[r2SCAN+rVV10] amorphous SiO2 with 4.1 OH per nm², reaction O-H* + O-Mg(C5H5)* → (O)2Mg* + CpH (later ligand exchange; following O-H* + MgCp2 → O-Mg(C5H5)* + CpH; the grafted Mg is bonded to one O and one OH of the surface), 1.45 nm² cell (remark: one patch of a glass that a learned potential made): net charge of the reacting O atom from Bader analysis of the transition state = -1.56 e, net charge of the reacting H atom from Bader analysis of the transition state = 0.41 e, net charge of the reacting Mg atom from Bader analysis of the transition state = 1.75 e